First-principles data

Within PBE, a monoclinic Ga2AlAs2Sb(010) slab (space group Cm) (4.2 Å thin film) is found to have a CBM depth below vacuum of 3.73 eV.
an alpha-cristobalite SiO2(001) slab (5.3 Å thin film) was studied in LDA, where its CBM depth below vacuum equals 4.95 eV. Experiment gives SiO2 (amorphous) an electron affinity of 0.9 eV (300 K, approximate).
Within PBE, a 2D sheet of Sn3SSe5 (remark: doubtful) is found to have a CBM depth below vacuum of 5.06 eV.
Within PBEsol, a rhombohedral GaAlNAs(11-20) slab (space group R3m) (7.2 Å thin film) is found to have a CBM depth below vacuum of 4.66 eV.
Within PBEsol, an orthorhombic Ga3Al2P3As2(100) slab (space group Imm2) (7.8 Å thin film) is found to have a CBM depth below vacuum of 4.26 eV.
Within PBE, a rhombohedral B6P(0001) slab (space group R-3m) (7.9 Å thin film) is found to have a CBM depth below vacuum of 4.26 eV.
A sheet of tolbachite (CuCl2) (space group C2/m) (3 layers) was studied in PBE+D4, where its CBM depth below vacuum equals 6.06 eV.
a B1 KCl(110) slab (11.0 Å thin film) was studied in HSE06@PBE, where its CBM depth below vacuum equals 1.19 eV. Experimentally, KCl (Fm-3m) has an electron affinity of 0.38 eV (single crystal, additively coloured crystal with K colloids, 300-450 C, assuming metal work function 2.2 eV, electronic conductivity temperature dependence).
a rhombohedral GaAlAsSb(11-20) slab (space group R3m) (6.3 Å thin film) was studied in LDA, where its CBM depth below vacuum equals 5.00 eV.
The (100) surface of tetragonal gallium aluminum phosphide (GaAl4P5) (space group I-4) (4.3 Å thin film) was studied in PBEsol, where its CBM depth below vacuum equals 5.09 eV.
Within HSE06@PBE, the (111) surface of cubic K2PtBr6 (space group Fm-3m) (18.3 Å film) is found to have a CBM depth below vacuum of 4.80 eV.
Within rSCAN, a 2D sheet of Ga6Te2SeS3 is found to have a CBM depth below vacuum of 3.95 eV.
Within LDA, the (11-20) surface of SrZn2N2 (space group P-3m1) (7.1 Å film) is found to have a CBM depth below vacuum of 3.40 eV.
an orthorhombic HInO2(110) slab (space group Pmn2_1) (13.6 Å thin film) was studied in revPBE+D3(BJ), where its CBM depth below vacuum equals 4.91 eV.
a t-ZrO2(100) slab (9.0 Å thin film) was studied in PBE, where its CBM depth below vacuum equals 2.06 eV. In experiments on ZrO2 (phase not stated), the electron affinity is 2.07 eV.
A 2D sheet of trigonal MoSTe (space group P-3m1) (1 monolayer) was studied in PBE+D3(BJ) (remark: doubtful), where its CBM depth below vacuum equals 3.28 eV.